Compound & Space group & Method & Average interband contribution to Im(ε) in the 800–2500 nm range \\
\hline
Ti₃Ag & Pm3̄n & r²SCAN & 57 \\
BaSi & Cmcm & r²SCAN & 9.7 \\
Ca₂IrSn₂ & C2/m & r²SCAN & 20 \\
NbFeRhPt & Pmmm & r²SCAN & 25 \\
Ba₂AgZn₃Sb₄ & P4̄m2 & r2SCAN+rVV10 & 9.6 \\
Sn₃IrS₈ & C2/m & r2SCAN+rVV10 & 4.1 \\
ZrIn3 & I4/mmm & r²SCAN & 28 \\
Ti₂NbC₃ & Pnma & r²SCAN & 10 \\
Sr₂AuZnSn₂ & P6̄m2 & r²SCAN & 17 \\
Zr₂CP & P6₃/mmc & r²SCAN & 8.8 \\
V₂Mn₃Ga₃ & Immm & r²SCAN & 29 \\
Y₃NiGa₁₀ & Pmmm & r²SCAN & 32 \\
Ca7Al3N2 & Cmmm & r²SCAN & 6.3 \\
Hf₂MoAl & P4/mmm & r²SCAN & 24 \\
V₂Ru₃Ir₃ & P6̄m2 & r²SCAN & 56 \\
Zr₆SnN & R3̄ & r²SCAN & 38 \\
Ni4GaP & Pmc21 & r²SCAN & 37 \\
YMgNi2In4 & Amm2 & r²SCAN & 36 \\
Ba₃Al₂Ge₄ & C2/m & r²SCAN & 9.3 \\
Mn₂AlO₆ & P3̄1m & r2SCAN+U & 6.1 \\
Pd₅Cu₂Au₄ & C2/m & r²SCAN & 42 \\
Fe₄Ir₂GaSi & P4̄m2 & r²SCAN & 20 \\
MgNb₂C & P6₃/mmc & r²SCAN & 41 \\
ZrPt₆In & P4/mmm & r²SCAN & 28 \\
Mg₁₅Zn & P6̄m2 & r²SCAN & 77 \\
Sc₃TiAs₄ & Cmmm & r²SCAN & 12 \\
ZrCuAu & I4mm & r²SCAN & 28 \\
Y₈P₃NS₃ & R3̄m & r²SCAN & 16 \\
ScPt2Au & I4/mmm & r²SCAN & 14 \\
Ag₄Au₄Te & I4/mmm & r²SCAN & 40 \\
Ir₃PtGe₄ & Pm & r²SCAN & 11 \\
Sr₂AgZn₃Si₄ & P4̄m2 & r²SCAN & 22 \\